Computed values

compound  symmetry  case  method  remark  surface energy [J/m2]
Mg4SSe3  R3m, No. 160  (11-20) surface plane, 10.3 Å thick film  SCAN  doubtful: it includes the strain energy of another functional's geometry  0.58
scotlandite (lead sulphite)  -  (010) surface plane, 10.6 Å thick film  MACE-MPA-0 (machine-learned potential)  -  0.23
hexagonal lithium iodide  -  (10-10) surface plane, 15.8 Å thick film  TPSS  doubtful: it includes the strain energy of another functional's geometry  0.11
Mg3O4Zn  P3m1, No. 156  (11-20) surface plane, 4.8 Å thick film  TPSS  doubtful: it includes the strain energy of another functional's geometry  1.29